Compound	Space group	Case	Theory	Result
AsPdRh	No. 129	+1.6% [100] uniaxial strain, lateral dimensions fixed	DFT-LDA	DOS near E_F (about ±0.2 eV) 0.145 states/eV per atom; strain energy E_s 2.909 meV/atom; longitudinal stress in uniaxial tension (+) or compression (−) 3.904 GPa
Al2Cd3Sr	No. 191	-	r²SCAN+SOC	DOS near E_F (about ±0.2 eV) 0.323 states/eV per atom